Ir2CoAl3 in C2/m (ε_[010] = +1.2%, uniaxial) was studied in r2SCAN, where its net magnetic moment μ equals 0.10 μ_B/atom.